hexagonal BBeZr (space group No. 194) was studied in DFT (r2SCAN), where its theoretical density equals 5.24 g/cm3, its energy above the lowest-energy combination of other phases equals 20 meV/atom, its E_coh equals 5.86 eV per atom and its DOS at the Fermi level equals 0.36 per eV per atom.